| crystal | symmetry | method | V/N [Å^3/atom] |
|---|---|---|---|
| GeMg2Sr | P63/mmc, no. 194 | r²SCAN | 26.3 |
| GeO6SnZr | P42nm, no. 102 | r²SCAN+U+rVV10 | 11.3 |
| Cu3ZnO4 | P-4m2 | r²SCAN | 11.0 |
| GeY7 | P63/mmc, no. 194 | r²SCAN | 32.1 |